HfS₂Se₂W in #156 | rev-vdW-DF2 | a-axis length: 3.403 Å | lattice constant c: 12.62 Å | density: 7.666 g/cm3 | mean nearest-neighbour distance: 2.528 Å